At the ωB97M-V//r²SCAN+rVV10 level, the reaction As4(g) → As4* (adsorption of a growth species) on clean GaAs(001) β2(2×4) (2.55 nm² cell) (remark: not checked against measurements) shows an adsorption energy (negative if bound) of -0.85 eV.
According to rev-vdW-DF2, Hf interstitial impurity inside a free-standing octahedral (1T) HfSe2 monolayer (remark: a carrier spreads over the cell; such values missed their lab check) has a transition level above valence band (+2/+1) of 0.10 eV, a transition level below conduction band (+2/+1) of 0.46 eV and a transition level relative to the vacuum level (+2/+1) of -5.59 eV.